First-principles data

| crystal | case | theory | remark | CTL (+2/+1) relative to the m-HfO2 VBM [eV] | CTL (+1/0) relative to the m-HfO2 VBM [eV] |
|---|---|---|---|---|---|
| O vacancy near the interface of monoclinic HfO2(001) on amorphous SiO2 | 0.7 Å into the monoclinic HfO2 from interface 1 | HSE06 hybrid DFT | one site in one model; this method missed its lab check | 3.91 | 4.51 |